Computed values

compound & symmetry & case & method & least direct gap by G0W0 from HSE06 [eV] & excess of the least direct gap over the band gap by G0W0 from HSE06 [eV] & lab value \\
\hline
SrLi2As2 & I4/mmm, no. 139 & start: HSE06 & G₀W₀@HSE06 & 1.34 & 0.68 & - \\
CrKO2F3 & Pmm2, no. 25 & - & G₀W₀@HSE06 & 4.89 & 0.07 & - \\
bismuth dioxide & C2/c, no. 15 & - & G₀W₀@HSE06 & 2.97 & 0.12 & optical gap = 2.0 eV (monoclinic, powder, UV-Vis diffuse reflectance) \\
Rb3SeS2 & P31m, no. 157 & start: HSE06 & G₀W₀@HSE06 & 4.06 & 0.24 & - \\
barium thioaluminate & Fdd2, no. 43 & start: HSE06 & G₀W₀@HSE06 & 5.25 & 0.00 & BaAl2S4 (cubic, Pa-3): band gap = 4.1 eV \\
ZnCd2MgPo4 & I-42m, no. 121 & start: HSE06 & G₀W₀@HSE06 & 0.97 & 0.00 & - \\
indium monoselenide & C2/m, no. 12 & start: HSE06 & G₀W₀@HSE06 & 2.08 & 0.00 & InSe (layered): smallest direct gap = 1.42 eV (optical) \\
SrCs2H4 & I4/mmm, no. 139 & start: HSE06 & G₀W₀@HSE06 & 5.60 & 0.00 & - \\
Rb2Sn2O3 & R-3m & start: HSE06 & G₀W₀@HSE06 & 2.62 & 0.00 & - \\
BiCaCs & P4/nmm, no. 129 & start: HSE06 & G₀W₀@HSE06 & 2.29 & 0.13 & - \\
barium hydride & P63/mmc, no. 194 & start: HSE06 & G₀W₀@HSE06 & 4.87 & 1.09 & - \\
MgSe & P4332 & - & G₀W₀@HSE06 & 4.08 & 0.00 & MgSe (zincblende, F-43m): band gap = 4.0 eV \\